Formula	System	Method	Remark	Result
amorphous oxide of In and Zn in the atomic ratio 1:5	O atom (bonded to 4 Zn at 1.94 to 2.36 Å), defect-free, melt-quenched sample 1	r2SCAN with semicore states	such values missed their lab check; a learned potential made the glass	oxygen-17 quadrupolar coupling C_Q -2.37 MHz
amorphous InGaZnO<sub>4</sub> generated with a cooling rate of 270 K/ps	O atom (bonded to 1 Ga and 3 Zn at 1.82 to 2.35 Å), defect-free, melt-quenched sample 5	LAK on r2SCAN geometries	such values missed their lab check; a learned potential made the glass	oxygen-17 quadrupolar coupling C_Q 3.13 MHz
In-Ga-Zn oxide (amorphous, 2:3:1 metal atomic ratio)	O atom (bonded to 2 In and 1 Ga; 1.64 Å from the defect) at interstitial H (charge -1; as a hydroxyl; nearest metals Zn at 2.5 Å, Ga at 2.6 Å, In at 2.8 Å, In at 2.9 Å and In at 3.0 Å)	HSE06 on r2SCAN geometries	such values missed their lab check; a learned potential made the glass; metals trap two of the electrons, and in HSE06 such forms are almost never as stable as charge +1; includes a lasting rearrangement of the glass	oxygen-17 quadrupolar coupling C_Q 3.80 MHz
In-Ga-Zn oxide (amorphous, 3:1:1 metal atomic ratio)	O atom (bonded to 3 In and 1 Zn; 3.88 Å from the defect) at interstitial H (charge -1; as H on metal; nearest metals Ga at 1.6 Å, Ga at 2.1 Å, Ga at 3.1 Å, In at 3.2 Å and In at 3.2 Å)	HSE06 on r2SCAN geometries	such values missed their lab check; a learned potential made the glass; usually not the lowest form at this charge	oxygen-17 quadrupolar coupling C_Q 4.16 MHz
In-Ga-Zn oxide (amorphous, 1:4:1 metal atomic ratio)	O atom (bonded to 2 Ga and 2 Zn at 1.93 to 2.10 Å), defect-free, melt-quenched sample 2	HSE06 on r2SCAN geometries	such values missed their lab check; a learned potential made the glass	oxygen-17 quadrupolar coupling C_Q -2.73 MHz
amorphous oxide of In and Zn in the atomic ratio 1:3	O atom (bonded to 1 In and 3 Zn at 1.92 to 2.24 Å), defect-free, melt-quenched sample 3	r2SCAN with semicore states	such values missed their lab check; a learned potential made the glass	oxygen-17 quadrupolar coupling C_Q 2.59 MHz
In-Ga-Zn oxide (amorphous, 2:1:1 metal atomic ratio)	O atom (bonded to 2 In and 1 Ga at 1.82 to 2.13 Å), defect-free, melt-quenched sample 3	LAK on r2SCAN geometries	such values missed their lab check; a learned potential made the glass	oxygen-17 quadrupolar coupling C_Q 5.71 MHz
amorphous oxide of In and Ga in the atomic ratio 2:1	O atom (bonded to 4 In at 2.12 to 2.25 Å), defect-free, melt-quenched sample 2	LAK on r2SCAN geometries	such values missed their lab check; a learned potential made the glass; the sign means little, as η is near 1	oxygen-17 quadrupolar coupling C_Q 1.91 MHz
a-In<sub>2</sub>O<sub>3</sub>	O atom (bonded to 4 In; 3.51 Å from the defect) at interstitial H (charge -1; as a hydroxyl; nearest metals In at 2.7 Å, In at 2.9 Å, In at 2.9 Å, In at 3.0 Å and In at 3.2 Å)	r2SCAN	such values missed their lab check; a learned potential made the glass; the structure isn't a minimum in HSE06; it may ionize in a larger cell; metals trap two of the electrons, and in HSE06 such forms are almost never as stable as charge +1; includes a lasting rearrangement of the glass	oxygen-17 quadrupolar coupling C_Q 1.27 MHz; asymmetry parameter of the nuclear quadrupole interaction 0.88
amorphous In-Ga-Zn oxide (In:Ga:Zn = 1:3:2)	O atom (bonded to 2 Ga and 1 Zn; 2.50 Å from the defect) at an O vacancy holding one H (charge -1; as H on metal; the missing O was bonded to 2 In, 1 Ga and 1 Zn; nearest metals In at 2.0 Å, In at 2.2 Å, Ga at 2.2 Å, Zn at 2.3 Å and Ga at 3.5 Å)	r2SCAN	such values missed their lab check; a learned potential made the glass; metals trap two of the electrons, and in HSE06 such forms are almost never as stable as charge +1; the sign means little, as η is near 1	oxygen-17 quadrupolar coupling C_Q 3.14 MHz; asymmetry parameter of the nuclear quadrupole interaction 0.91
amorphous oxide of In and Zn in the atomic ratio 1:1	O atom (bonded to 1 In and 3 Zn at 1.90 to 2.17 Å), defect-free, melt-quenched sample 2	r2SCAN	such values missed their lab check; a learned potential made the glass	oxygen-17 quadrupolar coupling C_Q 4.33 MHz; asymmetry parameter of the nuclear quadrupole interaction 0.13
amorphous oxide of In and Zn in the atomic ratio 5:1	O atom (bonded to 3 In at 2.06 to 2.26 Å), defect-free, melt-quenched sample 1	LAK on r2SCAN geometries	such values missed their lab check; a learned potential made the glass	oxygen-17 quadrupolar coupling C_Q 3.25 MHz